First-principles data

1. dried a-SiO2 with strained, exposed Si atoms and 1.4 free OH groups per nm², Zr atom (in Cl3Zr; bonded to 3 Cl, and to O of the surface) of reacted ZrCl4 (split into Cl3Zr (on O) and Cl (on Si)), surface concentration Γ = 0.69 nm⁻²: HSE06 ΔSCF on r2SCAN+rVV10 geometries (remark: not checked against measurements; one small patch, and a learned potential made the glass; the surface is metastable, as it has a lower form; other products may be lower; less sure for a transition metal in a compound) XPS chemical shift of Zr 3d5/2 vs. Zr bonded to 4 Cl in ZrCl4(g) -0.82 eV
2. SiCl3OCH(CH3)2* on Si/Ti-terminated Ti5Si3(0001): rev-vdW-DF2 (remark: this method missed its lab check; the program warned about an electronic state; some starts fell apart, so it may be short-lived) adsorption energy (negative values indicate binding) -2.57 eV, E_form relative to CH4, H2O, SiH4, HCl and H2 gases -3.84 eV
3. *CHCCHCCCHCHO → *CHCCHCCCHCO + *H over Ru(10-11): optB88-vdW//rev-vdW-DF2 (remark: the same calculation in rev-vdW-DF2 missed its lab check) activation energy from the adsorbed reactant 0.20 eV, transition-state energy relative to the gas-phase reactant -7.02 eV
4. the gas-phase reaction ZrCl2(OiPr)2 → ZrCl2(OiPr) + OiPr: a collision-limit estimate on CCSD(T)//PBE0-D3(BJ) (remark: not checked against measurements) log10 of the upper limit to the high-pressure-limit rate constant (s⁻¹) at 200 °C -34.8, log10 of the upper limit to the high-pressure-limit rate constant (s⁻¹) at 300 °C -25.2, log10 of the upper limit to the high-pressure-limit rate constant (s⁻¹) at 400 °C -18.4
5. amorphous InGaZnO4 (cooled at 3 K/ps), Zn atom (bonded to 4 O; to 5 O without the defect; 3.26 Å from the defect) at interstitial H (charge -1; as H on metal; nearest metals Zn at 1.7 Å, Ga at 1.8 Å, Ga at 3.0 Å, Zn at 3.3 Å and Ga at 3.3 Å): DFT-r2SCAN (remark: not checked against measurements; a learned potential made the glass; usually not the lowest form at this charge; includes a lasting rearrangement of the glass; without the cell's charged background, about 0.2 eV higher per unit of positive charge; with the core hole its sign may differ) Zn 1s XPS binding energy shift (initial-state approximation) referenced to the mean of all Zn sites in the defect-free film -0.17 eV, ΔE_B(Zn 1s, initial state) with respect to the same site in the defect-free cell -0.17 eV
6. CH3NC(CH3)NCH2/Co(0001): RPBE//rev-vdW-DF2 (remark: the same calculation in rev-vdW-DF2 missed its lab check on binding energies) adsorption Gibbs free energy ΔG_ads(T, p) at T = 200 °C and p = 10 Pa, harmonic approximation 0.56 eV, adsorption Gibbs free energy ΔG_ads(T, p) at T = 300 °C and p = 10 Pa, harmonic approximation 0.85 eV, adsorption Gibbs free energy ΔG_ads(T, p) at T = 400 °C and p = 10 Pa, harmonic approximation 1.14 eV
7. monoclinic HfO2, Hf self-interstitial, net spin moment: 1 μB for charge +1, 0 μB for charge 0, metastable defect configuration for charge +1: HISS configuration coordinate displacement ΔQ for the +1/0 transition 3.28 amu^½ Å, maximum atomic displacement between charge states +1 and 0 0.15 Å
8. the reaction cyclo[CH(SiCl)CHCHCHCH]* → cyclo[CH(Si)CHCHCHCH]* + Cl* on Co/Si-terminated CoSi(100): r2SCAN+rVV10//rev-vdW-DF2 (remark: the same calculation in rev-vdW-DF2 missed its lab check; the saddle has no imaginary mode on a rigid slab; the saddle is mainly another motion than the bond's breaking; the slab's lower magnetic state isn't used) activation energy from the adsorbed reactant 0.57 eV